Simulation summary

Within LAK on r2SCAN geometries, an O atom (neighbours Zn at 2.00 Å (which has 4 O), Zn at 2.15 Å (3 O), In at 2.15 Å (5 O), In at 2.25 Å (5 O); 2.05 Å from the defect) at an O vacancy holding one H (charge -1; as H on metal; the missing O was bonded to 2 In and 1 Zn; nearest metals In at 2.0 Å, In at 2.1 Å, Zn at 2.7 Å, Zn at 3.5 Å and In at 3.6 Å) in InGaZnO4 (amorphous, low density, 5.53 g/cm³) (remark: such values missed their lab check; a learned potential made the glass; it may ionize in a larger cell; metals trap two of the electrons, and in HSE06 such forms are almost never as stable as charge +1) is found to have a ¹⁷O quadrupolar coupling constant C_Q of -2.75 MHz and an asymmetry ηQ of the quadrupole coupling tensor of 0.29.